Computed values

Q: What does GLLB-SC give for ordered CuGa₀.₅Al₀.₅Se₂ (I4̄, No. 82) (+1.5% uniaxial deformation along [100])?
A: The conduction-band effective mass is 0.12 m0.

Q: What does PBE+D3(BJ) give for ordered W₀.₅Mo₀.₅SeTe (P3m1, No. 156) (remark: doubtful)?
A: The static k value is 17.

Q: What does GGA-PBE give for ordered FeNi₂Ge₀.₅Si₀.₅ (P4/mmm, No. 123)?
A: The magnetic moment is 0.7 μ_B/atom.

Task: estimate the GGA-PBEsol result for Pb₃Ge₂Se₅ (R3̄m, No. 166) (at 1.5 GPa).
Answer: cell volume per atom 25 Å^3/atom